Crystal & Case & Method & Remark & Result \\
\hline
amorphous indium-gallium oxide (3:1 In:Ga) & In atom (bonded to 6 O at 2.04 to 2.30 Å), quenched structure 3, no defects & LAK on r²SCAN geometries & such values missed their lab check, which had only other elements; a learned potential made the glass & quadrupole coupling C_Q of ¹¹⁵In 201 MHz \\
amorphous In-Zn oxide (In:Zn = 1:1) & In atom (bonded to 6 O at 2.05 to 2.42 Å), defect-free, quenched sample 4 & DFT-r2SCAN & such values missed their lab check, which had only other elements; a learned potential made the glass & quadrupole coupling C_Q of ¹¹⁵In -199 MHz; field-gradient asymmetry η 0.71 \\
InGaZnO4 with an amorphous structure & In atom (bonded to 5 O; to 6 O without the defect; 2.94 Å from the defect) at interstitial H (charge -1; as a hydroxyl; nearest metals Ga at 2.2 Å, Zn at 2.4 Å, Ga at 2.4 Å, In at 2.9 Å and Ga at 3.0 Å) & HSE06 on r²SCAN geometries & such values missed their lab check, which had only other elements; a learned potential made the glass; metals trap two of the electrons, and in HSE06 such forms are almost never as stable as charge +1; includes a lasting rearrangement of the glass & quadrupole coupling C_Q of ¹¹⁵In -197 MHz \\
amorphous indium-zinc oxide (2:1 In:Zn) & In atom (bonded to 6 O; 2.68 Å from the defect) at an O vacancy holding two H (charge +2; as one H on metal and a hydroxyl; the missing O was bonded to 2 In and 2 Zn; nearest metals In at 2.0 Å, Zn at 2.1 Å, In at 2.7 Å, Zn at 3.3 Å and Zn at 3.4 Å) & DFT-r2SCAN & such values missed their lab check, which had only other elements; a learned potential made the glass & quadrupole coupling C_Q of ¹¹⁵In -131 MHz; field-gradient asymmetry η 0.71 \\